DFT results

Within r2SCAN meta-GGA, orthorhombic MgSn2O3 (space group Pnma, orthorhombic) is found to have a m* (hole polaron) of 0.97 m₀.
orthorhombic silicon phosphide (space group Cmc21, orthorhombic) was studied in r2SCAN+rVV10 and r2SCAN, where its m* (hole polaron) equals 1.1 m₀.
Within r2SCAN+rVV10 and r2SCAN, tetragonal CuIn3P2Te2 (space group P-4m2, tetragonal) is found to have a m* (hole polaron) of 0.40 m₀.
monoclinic Sr4Te3S (space group P2/c, monoclinic) was studied in r2SCAN+rVV10 and r2SCAN, where its m* (hole polaron) equals 0.79 m₀.